Simulation summary

Crystal	Symmetry	Case	Theory	Remark	Result
ScAlO3 (scandium aluminate)	R3c	-	PET-OMat-S (machine-learned potential)	without LO-TO splitting	highest zone-center phonon 681 cm-1
BaSrFeTaO6	F-43m	-	CHGNet 0.3.0 (machine-learned potential)	not the ground state	transverse speed of sound in a polycrystal 3.153 km/s; elastic Debye temperature 440.9 K
Cs2CaI2Cl2	I4/mmm	-	vdW-DF3-opt2	-	bulk modulus 15 GPa
Au3AsSe4	I-42m	-	hybrid DFT (HSE06)	-	calculated band gap 0.00 eV
Ba2ZrTiO6	Fm-3m	-	DFT (PBEsol)	-	formation energy -3.30 eV/atom
KNaLi2Te2	P4mm	-	DD-r2SCANH	-	calculated smallest direct gap 3.617 eV
Ag4Au2TaNbS8	P-4m2	(001) biaxial strain, ε = -2%	hybrid DFT (HSE06)	-	calculated smallest direct gap 2.483 eV; energy relative to the unstrained cell 4.015 meV/atom; mean in-plane stress, positive in tension -1.184 GPa
LiAg3ZrSe4	P-43m	-	DFT (r2SCAN)	-	formation energy -0.80 eV/atom
Mg2HgZnS4	P3m1	at 1 GPa	OFR2	-	volume 21.9 Å³/atom
V5Pb	Cmmm	-	hybrid DFT (HSE06)	-	volume 14.6 Å³/atom
WSi2C3	P6_3mc	-	DFT (LDA)	-	density of states within about 0.4 eV of the Fermi level 0.278 states/eV per atom
Rb2LaAgI6	P-3m1	-	optB88-vdW	-	volume 43.2 Å³/atom